formula; system; method; remark; harmonic wavenumber [cm-1]
α-cristobalite SiO2(101) slab bearing 4.9 single silanols (≡Si-OH) per square nanometer of surface; "band of the Si-O stretch of O bonded to Si and Zr (mixed with the Zr-O stretch of O bonded to Si and Zr; one mode per cell) at the reacting site after the step O-SiMe3* + ZrCl4 → O-ZrCl3* + SiMe3Cl (earlier: SiMe3(NMe2) binds at O-H and loses NMe2 as HNMe2), 1.6 nm² surface cell"; rev-vdW-DF2; "such values missed their lab check in r2SCAN+rVV10; the product may have lower forms"; 979